{"formula": "ThCr2Si2-type SrPd2Sb2", "case": "relaxed using the r2SCAN functional", "xc": "r²SCAN + Boltzmann transport with a constant relaxation time", "remark": "this method missed its lab check on Hall coefficients for a constant mean free path", "low-field Hall coefficient R0 for H ∥ a at T = 295 K [×10⁻¹⁰ m³/C]": 1.80, "RH (ordinary, B → 0, B ∥ c, T = 295 K, negative if electron-like) [×10⁻¹⁰ m³/C]": -0.834, "ordinary Hall effect (OHE) coefficient averaged over orientations at 295 K (weak field, negative for electrons) [×10⁻¹⁰ m³/C]": 0.923}